First-principles data

Formula	Symmetry	System	Method	Remark	Result
cubic TiN (titanium nitride)	Fm-3m	O randomly substituted for N, defect-to-lattice-site ratio 5.8:100, corresponding to 12% of the nitrogen positions	DFT-PBEsol	-	mass per unit volume 5.50 g/cc; volume change relative to the perfect crystal with the same number of lattice sites (uncertainty at least 0.5 percentage points) 0.5 %
bare, unpassivated (10-10) GaN	-	S atom (in C2H5S; bonded to C, and to Ga of the surface) of reacted EtSH (split into C2H5S (on Ga) and H (on N)), adsorbed at a surface density of 1.01 × 10¹⁴ per cm²	HSE06 ΔSCF on r2SCAN+rVV10 geometries	its lab check passed, but had no case like this; other products may be lower	S 2p3/2 core-electron binding energy (CEBE) from the adsorbate-free substrate's vacuum level on a scale anchored to one measured line 166.47 eV
the gas-phase reaction Fe(EtCp)2 → Fe(EtCp) + EtCp	-	-	a collision-limit estimate on PBE0-D3(BJ)	not checked against measurements; a ground state's spin is unsure	maximum possible log10 k∞ at 200 °C, k∞ in s⁻¹ -19.4; maximum possible log10 k∞ at 300 °C, k∞ in s⁻¹ -12.1; maximum possible log10 k∞ at 400 °C, k∞ in s⁻¹ -6.9
an O vacancy with 2 N in place of 2 O beside it near the interface of amorphous Al2O3 on amorphous InGaZnO4	-	2.0 Å into the amorphous Al2O3 from interface 1	DFT-HSE06	one site in one model	total spin magnetisation in charge state +4 2 μ_B; max. Hirshfeld spin per atom (N, q = +4) 1.22 μ_B
clean Cu(111)	-	surface Cu atom (bonded to H and 9 Cu, and to Si of the adsorbate; 0.1 Å above the adsorbate-free surface's top heavy atom; one of 2 alike) beside reacted Si2H6 (split into 2 × SiH3 (on Cu)), adsorbed at a surface density of 1.14 × 10¹⁴ per cm²	r2SCAN+rVV10	other products may be lower	bond length d(Cu-H) 1.77 angstrom; minimum Cu–Cu bond length 2.48 angstrom; max. Cu-Cu bond distance 2.59 angstrom; copper–silicon bond distance to the adsorbate 2.39 angstrom
α-cristobalite SiO2(101) with 4.9 single silanols per nm²	-	Cl atom (in Cl3H2HfO3Si; bonded to Hf; one of 3 alike) of the adsorbed product of the step Si-O-H* + HfCl4 → Si-O-HfCl3* + HCl (earlier: SiCl4 binds at O-H and loses Cl as HCl, then H2O replaces the grafted group's Cl with OH, releasing HCl (three times)), coverage 0.61 per nm²	r2SCAN ΔSCF on r2SCAN+rVV10 geometries	its lab check passed, but had no case like this; the product may have lower forms	Cl 2p3/2 core-electron binding energy (CEBE) from the adsorbate-free substrate's vacuum level on a scale anchored to one measured line 204.54 eV
free-standing cubic (P-43m) ZrO2(111) slab with 5 cation layers	-	at -6% biaxial strain, bare, held to its symmetry	one-shot HSE06 on r2SCAN+rVV10 orbitals and geometries	not checked against measurements; keeps its phase only while its symmetry is held; the k-mesh can miss a band edge	EA (bulk band edge, positive polar face) 2.62 eV; electron affinity from the bulk CBM at the negative polar surface 2.80 eV
a-InGaZnO4 at a low density of 5.24 g/cm³	-	O atom (bonded to 2 Ga and 1 Zn; 2.75 Å from the defect) at an O vacancy holding two H (charge +2; as one H on metal and a hydroxyl; the missing O was bonded to 2 Ga and 1 Zn; nearest metals Ga at 1.8 Å, Zn at 2.0 Å, Ga at 2.7 Å, Zn at 3.1 Å and Zn at 3.6 Å)	DFT-r2SCAN	such values missed their lab check; a learned potential made the glass	¹⁷O quadrupole coupling C_Q (eQV_zz/h) -5.00 MHz; EFG asymmetry parameter η 0.83